Calculated properties

Task: estimate the SevenNet-l3i5 (machine-learned potential) result for trigonal Cu2InScO4 in #164.
Answer: ΔHf -1.8 eV per atom

Q: What does DFT-LDA give for tetragonal NaAgSc2Te4 in #123?
A: The ΔHf is -0.9 eV per atom.

Task: estimate the DFT-LDA result for the tetragonal ordered Sr0.5Ca0.5Te(110) surface in #123 (9.7-Å-thick slab).
Answer: electron affinity (EA) 3.0 eV

Task: estimate the HSE03 result for tetragonal SnPb2GeSe4 in #123.
Answer: calculated Eg 0.0 eV

Task: estimate the DFT (PBEsol) result for SnGeSi2O8 in P1.
Answer: me* 0.62 m0

Q: What does HSE06@PBE give for monoclinic AlB3N2P2 in #8?
A: The calculated minimum vertical band gap is 1.719 eV.

Task: estimate the PET-OMat-S (machine-learned potential) result for the point defect Sn_P (site 2 of 3) in monoclinic InGa5P3As3 in #6 (1 of 6 replaced).
Answer: ΔE_sub 1.6 eV

Task: estimate the DFT (PBE) result for the point defect V_Ni^× in tetragonal ScNi2Si2 in #139 (calculated in a cell of 25 atoms) (remark: doubtful: the average over energy may be far from the value at the Fermi level itself, and can even change the other way).
Answer: density of states within about 0.4 eV of the Fermi energy 0.613 states/eV per atom

Task: estimate the DFT (PBEsol) result for the hexagonal ordered Ta0.5Nb0.5N(11-20) surface in #187 (7.4-Å-thick slab).
Answer: surface energy per unit area 2.9 J/m²

Task: estimate the DFT (PBE) result for the monoclinic ordered PtGe0.5Si0.5(010) surface in #11 (5.5-Å-thick slab).
Answer: density of states within about 0.2 eV of the Fermi energy 0.464 states/eV per atom

Task: estimate the DFT (PBEsol) result for the rhombohedral FeCoSi4(11-20) surface in #166 (5.7-Å-thick slab) (remark: doubtful).
Answer: workfunction 4.9 eV

Q: What does DFT (PBEsol) give for triclinic B3InP2As2 in #1 (remark: doubtful: the average over energy may be far from the value at the Fermi level itself, and can even change the other way)?
A: The density of states within about 0.4 eV of the Fermi energy is 0.127 states/eV per atom.

Task: estimate the DFT (PBE) result for defect chalcopyrite ZnGa2Te4.
Answer: hole eff. mass (directional harmonic avg.) 0.208 m0 and frequency of the highest optical mode at Γ in the computed cell 203.3 cm^-1

Q: What does rev-vdW-DF2 give for the point defect Te_i^× in hexagonal TaWTe4 in #187 (calculated in a cell of 24 atoms)?
A: The largest host-atom relaxation distance is 0.435 Å.

Task: estimate the DFT (PBE) result for the B19 MoIr(100) surface (11.1-Å-thick slab).
Answer: mean nearest-neighbor separation 2.667 Å, separation of the film's two opposite outermost atomic planes 8.806 Å and shortest interatomic distance 2.641 Å

Task: estimate the PBEsol+D3(BJ) result for the dhcp Cu(0001) surface (18.7-Å-thick slab).
Answer: density of states within about 0.2 eV of the Fermi energy 0.318 states/eV per atom